{"formula": "lüneburgite (Mg₃[BPO₄(OH)₃]₂·6H₂O)", "xc": "r2SCAN+rVV10", "mean Bader basin volume (Mg) [Å³]": 4.6, "mean Bader basin volume (H) [Å³]": 1.7, "mean Bader basin volume (B) [Å³]": 1.1, "mean Bader basin volume (P) [Å³]": 2.8, "mean Bader basin volume (O) [Å³]": 15.4}